DFT results

Task: estimate the HSE06 result for PbO (lead(II) oxide) [Fm-3m] (lattice fixed to that of BaO).
Answer: calculated band gap Eg 0.63 eV
Experiment gives unstrained PbO (tetragonal, P4/nmm) a band gap of 1.9 eV (indirect).

Q: What does HSE06 give for ordered Ta0.25Nb0.75B [Cm]?
A: The calculated band gap Eg is 0.00 eV.

Task: estimate the r²SCANh result for MgLuNS [P4/mmm] (lattice fixed to that of MgScNS).
Answer: calculated band gap Eg 1.47 eV

Q: What does GW (G₀W₀@r²SCAN) give for CdSnGeZnSe4 [Pm] (remark: doubtful: differences from other cells or methods may come from unequal k-meshes, smearings or other settings)?
A: The calculated band gap Eg is 1.13 eV.

Task: estimate the vdW-DF3-opt2 result for CdHg2ZnTe3S [Pm].
Answer: calculated band gap Eg 0.00 eV

Task: estimate the HLE17 result for ZrSi2C3 [Imm2] (uniaxial [010] strain of +3%).
Answer: calculated band gap Eg 0.87 eV

Q: What does HSEsol+SOC give for MgZrPdZn [F-43m]?
A: The calculated band gap Eg is 0.00 eV.

Q: What does HSEsol give for Ca2MoO5 [C2]?
A: The calculated band gap Eg is 4.55 eV.